{"formula": "Ca2NiAgN", "sg": "P4/mmm", "xc": "r²SCAN", "log-log slope of magnetic moment versus volume": 1.43, "bulk modulus (K) [GPa]": 73.2}